single gas-phase pair of neutral N and Xe atoms, lowest-energy state found, classical scattering from the repulsive branch, Xe incident on N at rest, as a function of laboratory energy by scalar-relativistic r²SCAN (remark: not checked against measurements) → nuclear stopping cross-section Sn(E) at E = 1037 eV 578 eV Å², nuclear stopping cross-section Sn(E) at E = 3112 eV 1000 eV Å², nuclear stopping cross-section Sn(E) at E = 10373 eV 1580 eV Å², nuclear stopping cross-section Sn(E) at E = 31120 eV 2100 eV Å²
w-CoO(0001) with a bridging OH density of 5.7 × 10¹⁴ cm⁻² (Co native oxide model), reaction [C2H3O2]* + MoCl5 → Cl* + [C2H3O2]MoCl4* at a full inhibitor layer of acetic acid (bound by AcOH + OH* → C2H3O2* + H2O; 5.7 per nm²), less one molecule per cell,, cell footprint 1.40 nm² by rev-vdW-DF2//r²SCAN+rVV10 (remark: not checked against measurements; other bonds change too; this method nearly closes the oxide's gap) → E(adsorbed products) − E(separated reactants) -0.71 eV
4H-SiC (P63mc), interstitial Si, 4H polytype, charge -1, spin 1/2, about C1 symmetry by PBEsol on HSE06 geometries (remark: this charge is never the stable one) → N↑ − N↓ summed over all C atoms 0.35 electrons, N↑ − N↓ summed over all Si atoms 0.65 electrons
amorphous In-Ga-O with In:Ga = 2:1, O atom (bonded to 4 In; 3.69 Å from the defect) at interstitial H (charge -1; as H on metal; nearest metals In at 1.9 Å, In at 2.0 Å, In at 2.4 Å, Ga at 2.7 Å and Ga at 3.2 Å) by HSE06 on r²SCAN geometries (remark: such values missed their lab check; a learned potential made the glass; usually not the lowest form at this charge) → ¹⁷O NMR quadrupolar coupling parameter C_Q -2.63 MHz
amorphous InGaZnO4 (a-InGaZnO4), O atom (bonded to 2 In and 2 Ga; 3.74 Å from the defect) at an O vacancy (charge 0; the missing O was bonded to 2 In, 1 Ga and 1 Zn; nearest metals In at 1.9 Å, Zn at 2.0 Å, Ga at 2.0 Å, In at 2.1 Å and Zn at 3.3 Å) by DFT (r2SCAN) (remark: not checked against measurements; a learned potential made the glass; with the core hole its sign may differ) → O 1s XPS binding energy shift (initial-state approximation) referenced to the mean of all O sites in the defect-free film 0.33 eV, O 1s binding energy shift in the initial-state approximation, relative to the same atom without the defect -0.21 eV
layer of F adatoms on the (0001) surface of Ti5Si3 with mixed Si-Ti termination, 1.44 nm² of surface per periodic cell by harmonic free energies on optB88-vdW//rev-vdW-DF2 (remark: not checked against measurements; rough, and ignores reactions; a lower bound, as no denser layer was counted) → coverage in equilibrium with 10 Pa of F2 at 200 °C 18.1 per nm², coverage in equilibrium with 10 Pa of F2 at 300 °C 18.1 per nm², coverage in equilibrium with 10 Pa of F2 at 400 °C 18.1 per nm²
gaseous LaH(NHMe)2, name: hydridobis(methylamido)lanthanum by r²SCAN-D4//ωB97X-D3(BJ) (remark: not checked against measurements) → ionization energy without geometry relaxation 7.31 eV, first adiabatic ionization energy (cation relaxes to a rearranged structure) 5.85 eV, E(neutral) − E(anion) with both at the neutral equilibrium geometry 0.32 eV, AEA 0.43 eV, anion vertical electron detachment energy (VEDE) 0.50 eV
the aqueous oxidation of the Si-H bond of Si(OH)2F-H by peracetic acid, 3 further explicit waters, etchant at 1 mol/L, multistep oxidation by ωB97M-V/C-PCM//B3LYP-D4 (remark: this method missed its lab check; the change with temperature is unreliable; probably too high, as this functional overestimates saddles with a long O-O bond) → base-10 logarithm of the per-bond Eyring rate in s⁻¹ at 80 °C and an etchant concentration of 1 mol L⁻¹ -4.1
the Al vacancy on fcc Al(111), ideal cut by DFT (r2SCAN) (remark: not checked against measurements) → E_form vs. bulk 0.64 eV
α-cristobalite SiO2(101) slab with 4.9 single Si–OH groups per square nanometer of surface, reaction O-H* + SiH2(NHtBu)2 → O-SiH(NHtBu)2* + H2 (first ligand exchange), calculated in a cell of 1.63 square nanometers by HSE06-D3(BJ)//r²SCAN+rVV10 with a ωB97M-V cluster correction (remark: not checked against measurements) → pre-reaction adsorption energy (negative = energetically favorable) -1.21 eV, ΔE from infinitely separated reactants to infinitely separated products -2.14 eV, energy change on going from infinitely separated reactants to surface-bound products, before any desorb -2.20 eV, desorption energy of the gas-phase product 0.06 eV
gaseous La(OH)2, name: dihydroxolanthanum by ωB97M-V//ωB97X-D3(BJ) (remark: not checked against measurements) → ionization energy without geometry relaxation 5.00 eV, adiabatic ionisation potential (AIP) 4.86 eV, E(neutral) − E(anion) with both at the neutral equilibrium geometry 0.58 eV, AEA 0.58 eV, anion vertical electron detachment energy (VEDE) 0.63 eV
symmetric Σ5 [001] tilt grain boundary on the (310) plane of CsCl-type RuAl containing P in place of Al, boundary loaded with 3.55 solute atoms per nm² by DFT (r2SCAN) → shortest P–Ru interatomic distance 2.25 Å, shortest P–Al interatomic distance 2.81 Å, grain boundary expansion relative to the clean boundary, measured along the boundary normal -0.09 Å
the aqueous cleavage of the Ge-H bond of Ge(GeH3)3-H (a cluster model of germanium) by HF2⁻, 3 further explicit waters, etchant at 1 mol/L, direct path with no adduct by r²SCAN-D4/SMD//B3LYP-D4 (remark: this method missed its lab check) → Gibbs free energy of the reactant complex relative to the separated reactants at 25 °C 28.0 kJ/mol, ΔGTS relative to the free reactants at 25 °C (Ge–F formed, Ge–H broken, H transferred) 122.6 kJ/mol, ΔG(separated reactants → product complex) at 25 °C 25.8 kJ/mol
pristine NiSi(010) (Pnma, b < a, c), etch step Cl2(g) → Cl (on 1 Si) + Cl (on 2 Ni) (Cl2 breaking its Cl-Cl bond), simulation cell with a 1.13 nm² cross-section parallel to the surface by RPBE//r²SCAN+rVV10 (remark: not checked against measurements; the surface is metastable, as it has a lower form) → reaction energy referenced to the separated reactants -3.39 eV
process VO2F(g) + e⁻ → VOF(g) + O⁺(g) + 2e⁻ by CCSD(T)//ωB97X-D3(BJ) (remark: not checked against measurements; a large triples correction) → 0 K thermochemical limit for the reaction 19.43 eV
bare AlN(10-10), surface Al atom (bonded to 3 N, and to O of the adsorbate; level with the adsorbate-free surface's top heavy atom) beside intact adsorbed MoO2Cl2, coverage 1.08 per nm² by r²SCAN+rVV10 (remark: partly dissociated, with a bond stretched by over 18%; at best metastable, as a reacted form is lower) → distance from Al to its nearest bonded N neighbour 1.78 Å, Al-N bond length (max) 1.90 Å, Al–O(ads) bond length 1.84 Å
beta-Si3N4 (P63/m), Y on Si's site, in its lowest form at each charge by hybrid DFT (HSE06) (remark: the supercell may bias an open shell's anisotropy; a charge isn't stable at this strain; not checked against measurements) → (+1/0) charge transition level above the VBM at -2% biaxial strain in the (001) plane 0.587 eV
SiCl2_ads → SiCl_ads + Cl_ads on silicon-terminated tetragonal WSi2(112) by r²SCAN+rVV10//rev-vdW-DF2 (remark: not checked against measurements) → reaction energy with each species adsorbed separately -0.29 eV
amorphous In-Ga-O with In:Ga = 3:1, O atom (bonded to 2 In and 1 Ga at 1.88 to 2.24 Å), defect-free, melt-quenched sample 3 by HSE06 on r²SCAN geometries (remark: such values missed their lab check; a learned potential made the glass) → ¹⁷O NMR quadrupolar coupling parameter C_Q 3.52 MHz
orthorhombic titanium disilicide (Fddd, #70), In_Si, cell axes in order of increasing length a, b, c by r²SCAN + defect scattering theory (remark: not checked against measurements) → direction-averaged residual resistivity per atomic percent in the dilute limit 5.94 μΩ cm per at.%, a-axis residual resistivity per atomic percent in the dilute limit 5.46 μΩ cm per at.%, b-axis residual resistivity per atomic percent in the dilute limit 5.71 μΩ cm per at.%, dilute-limit defect resistivity per at.% for current along c 6.66 μΩ cm per at.%
CH4(ads) on Pt(111) by RPBE//rev-vdW-DF2 (remark: the same calculation in rev-vdW-DF2 missed its lab check) → adsorption energy (negative values indicate binding) 0.11 eV
non-crystalline MgAl2O4, reaction Al-O + H2O → Al-OH + H-O of one molecule with one Al-O bond, a single typical 1.78 Å bond between the attacked Al (bound to 4 O) and the leaving O (bound to 3 Al, angles to the bond 112° and 117°) by transition-state theory on r²SCAN+rVV10 (remark: not checked against measurements; a learned potential made the glass; other bonds change too; may be several orders of magnitude too high; the search is unsure in glasses with a metal; rough, as the saddle's unstable mode wasn't resolved; the attacked bond doesn't fully break; a higher saddle may lie on the way; no tunnelling or back reaction) → base-10 logarithm of the per-bond reaction rate in s⁻¹ under equilibrium with the gas phase (p = 1 bar, T = 25 °C) -19.4
amorphous HfO2 film surface with an areal OH density of 6.7/nm², reaction [C2H5S]* + Hf(NMe2)4 → NMe2* + [C2H5S]Hf(NMe2)3 (Hf(NMe2)4 = tetrakis(dimethylamido)hafnium) at a full inhibitor layer of ethanethiol (bound by EtSH + OH* → C2H5S* + H2O; 3.3 per nm²), cell footprint 1.19 nm² by r²SCAN+rVV10 (remark: not checked against measurements; from a constrained structure, not a true saddle; one patch of a glass that a learned potential made; the products lie above the transition state) → ETS − E(separated reactants) -0.18 eV
amorphous In-Ga-O with In:Ga = 1:1, O atom (bonded to 2 In and 1 Ga; 3.24 Å from the defect) at interstitial H (charge +1; as a hydroxyl; nearest metals In at 2.7 Å, In at 2.7 Å, In at 2.9 Å, Ga at 2.9 Å and In at 3.0 Å) by DFT (r2SCAN) (remark: not checked against measurements; a learned potential made the glass; without the cell's charged background, about 0.2 eV higher per unit of positive charge; with the core hole its sign may differ) → O 1s XPS binding energy shift (initial-state approximation) referenced to the mean of all O sites in the defect-free film -0.10 eV, O 1s binding energy shift in the initial-state approximation, relative to the same atom without the defect 0.01 eV
amorphous In-Ga-Zn-O (In:Ga:Zn = 4:1:1), O atom (bonded to 3 In and 1 Ga; to 2 In and 1 Ga without the defect; 3.38 Å from the defect) at an O vacancy (charge 0; the missing O was bonded to 2 In and 1 Ga; nearest metals In at 1.6 Å, In at 1.8 Å, Ga at 2.8 Å, In at 3.2 Å and In at 3.9 Å) by DFT (r2SCAN) (remark: such values missed their lab check; a learned potential made the glass; includes a lasting rearrangement of the glass) → ¹⁷O NMR quadrupolar coupling parameter C_Q -3.69 MHz, EFG asymmetry parameter η 0.57
the Si adatom on Rh/Si-terminated B20 RhSi(100), ideal cut, lowest-energy termination by RPBE (remark: the same calculation in r2SCAN missed its lab check on pure metals' adatoms) → fast-axis migration energy (faster of two orthogonal surface axes) 0.42 eV, activation energy of diffusion, formation plus migration (along the faster of two perpendicular surface axes, stoichiometric crystal at 300 °C) 1.50 eV, hopping barrier in the slower of two perpendicular in-plane directions 0.55 eV, activation energy of diffusion, formation plus migration (along the slower of two perpendicular surface axes, stoichiometric crystal at 300 °C) 1.63 eV, migration barrier counted from the lowest metastable state on its path (along the slower of two perpendicular surface axes) 0.41 eV
the aqueous cleavage of the Si-Ge bond of SiH(OH)2-GeH3 (a cluster model of SiGe) by HF, 3 further explicit waters, etchant at 1 mol/L, associative path by r²SCAN-D4/SMD//B3LYP-D4 (remark: this method missed its lab check; in ωB97M-V/SMD it lies below a neighboring minimum, so is no barrier from that side) → Gibbs free energy of TS3 (H transfer) relative to the separated reactants at 25 °C 17.4 kJ/mol
bare (0001) surface of α-Al2O3, Ru atom (bonded to 10 C, and to Al of the surface) of intact adsorbed Ru(EtCp)2, surface coverage 0.73 nm⁻² by HSE06 ΔSCF on r²SCAN+rVV10 geometries (remark: not checked against measurements; less sure for a transition metal in a compound) → core-level Ru 3d5/2 binding-energy shift (relative to Ru bonded to 10 C in gaseous Ru(EtCp)2) 0.66 eV
Rh (Fm-3m), in biaxial tension in (100), equal strains in the plane, free along its normal by DFT (r2SCAN) (remark: run without spin, though a magnetic state lies lower at the highest stress; past the first instability in r2SCAN) → in-plane normal stress σ_[010] at σ_max (+ for tension) 23.5 GPa, tension-positive in-plane direct stress at right angles to [010] at the highest stress reached 23.5 GPa, shortest Rh–Rh bond length at peak stress among bonds present in the unstrained crystal 2.7 Å, length of the longest original Rh–Rh bond at the stress maximum 2.94 Å
Ga vacancy (V_Ga) near the interface of an a-Al2O3 film on a-InGaZnO4, 0.4 Å from interface 1 on the amorphous InGaZnO4 side by HISS (remark: one site in one model; the glass itself may hold the carrier; includes a wider rearrangement of the stack; the same calculation in HSE06 missed its lab check) → -1/-3 trap level above the valence band edge of amorphous InGaZnO4 2.58 eV
gas-phase dissociative ionization e⁻ + PMe3 → PMe2⁺ + CH3 + 2 e⁻ by r²SCAN-D4//ωB97X-D3(BJ) (remark: not checked against measurements) → 0 K thermochemical limit for the reaction 10.86 eV
P42/nmc-phase Hf0.5Zr0.5O2 (tetragonal), epitaxially strained to the (101) plane of the polar phase at -1% biaxial strain, in its own lowest-energy orientation, single Hf16Zr16O64 SQS by DFT (PBEsol) (remark: the same calculation in r2SCAN+rVV10 missed its lab check) → direction-averaged clamped-strain static permittivity 52.7, out-of-plane static permittivity at fixed strain, fourfold axis about 45° from the film normal 48.8, lowest principal static κ at fixed strain 18.7, intermediate principal static dielectric constant at constant strain 64.6, largest eigenvalue of the static dielectric tensor at fixed strain 74.7